Simulation summary

Ru(acac)3 adsorbed on bare Cu(111), coverage 0.67 per nm², intact
functional: rev-vdW-DF2
length of the shortest adsorbate-to-surface O-Cu bond: 2.03 Å